Computed values

According to M11, Sn2Te5 (C2/m, no. 12) has a theoretical bandgap energy of 4.59 eV.
At the PBEsol level, CoIn3 (P42/mnm) (-1.6% biaxial strain in the (100) plane) shows a theoretical bandgap energy of 0.00 eV.
At the B3LYP level, AlIn2GaP3Sb (Pm, no. 6) (biaxially strained by +1.6% in the (001) plane) shows a theoretical bandgap energy of 1.45 eV.
According to LDA, Cd3ZnSSe3 (P3m1) (+1.5% uniaxial strain along [1-100], other dimensions held) has a theoretical bandgap energy of 0.45 eV.
According to LDA, CrCuPd6 (P4/mmm, no. 123) (remark: not the ground state) has a theoretical bandgap energy of 0.00 eV.
According to PBEsol+SOC, Nb3Cr3C2N4 (P3m1) has a theoretical bandgap energy of 0.00 eV.
According to r²SCAN, BaCaSn2O6 (P4/mmm, no. 123) has a theoretical bandgap energy of 2.04 eV.
At the HSE06 level, Rb2MgIBr3 (Immm) (at 6 GPa) shows a theoretical bandgap energy of 4.76 eV.
According to HSE06+D3(BJ), VOCl3 (Aem2) has a theoretical bandgap energy of 3.90 eV.
According to DD-RSH-CAM, CsYbO2 (R-3m, no. 166) (remark: 4f levels left out) has a theoretical bandgap energy of 5.03 eV.
According to PBE0-1/3, LiGeNO (Pmmn) has a theoretical bandgap energy of 4.81 eV.
At the HSE06 level, γ-CsPbI3 (Pnma) shows a theoretical bandgap energy of 3.25 eV.